First-principles data

* Rh₃Sn [P6₃/mmc, no. 194], (101̄0)-oriented surface, 14.5 Å thick film: r²SCAN surface energy 1.4 J/m²
* LaScPd6 [P4/mmm], neutral Sc vacancy, 32-atom cell: r²SCAN density of states within about 0.4 eV of the Fermi level 0.614 states/eV per atom
* In₄GaAs₅ [R3m, no. 160], (112̄0)-oriented surface, 8.5 Å thick film: LAK ionization energy 5.2 eV
* Sc5Al3N8 [P4mm], neutral Sc vacancy (site 1 of 4), 32-atom cell: rSCAN (remark: doubtful: the moment doesn't fit the electron count, so bands are partly filled on this k-mesh) net spin moment of the cell 1.188 μB, largest spin moment on one atom 0.139 μB
* SnHfGe₂O₇ [C2, no. 5]: SCAN+rVV10 (remark: doubtful: it includes the strain energy of another functional's geometry) formation energy -2.3 eV per atom
* In₃PSb₂ [P3̄m1, no. 164]: MS-B86bl (remark: doubtful) density of states within about 0.2 eV of the Fermi level 0.437 states/eV per atom
* EuPd₃ [Pm3̄m, no. 221], (111)-oriented surface, 4.7 Å thick film: HSE magnetic moment 1.8 μB per atom
* IrIn₃ [Cmcm, no. 63], Sn on the In site (SnIn) (3-fold site), substitution level 1/18: HSE density of states within about 0.4 eV of the Fermi level 0.298 states/eV per atom
* Mo₂RuNi [I4/mmm, no. 139], (100)-oriented surface, 3.8 Å thick film: HSE (remark: doubtful) density of states within about 0.2 eV of the Fermi level 0.665 states/eV per atom
* Mn5NiS8 [I-4m2], Zn substituting for Mn (4-fold site), 1 in 10: GGA-PBEsol substitution energy -0.3 eV
* CdHg3ZnTe5 [Imm2]: GGA-PBEsol lowest optical phonon at the zone centre (negative if imaginary) 18.77 cm⁻¹
* CaZnO₂ [Pnma, no. 62], Lu on the Ca site (LuCa), substitution level 1/8: LDA (remark: doubtful: it includes the strain energy of another functional's geometry) substitution energy 0.1 eV
* Pd₆Sn₂Si [P6̄2m, no. 189], (101̄0)-oriented surface, 18.0 Å thick film: vdW-DF-cx work function 4.5 eV
* MgTl₂SiTe₄ [I4̄2m, no. 121], (100)-oriented surface, 16.7 Å thick film: HSE calculated band gap 1.3 eV
* Co2ZrSi2 [I4/mmm], As substituting for Si, 1 in 10: LDA (remark: doubtful: it includes the strain energy of another functional's geometry) substitution energy 0.7 eV
* CoPt₂Ni₂Si₄ [P3m1, no. 156]: PET-OMat-S (machine-learned potential) volume 14 Å³ per atom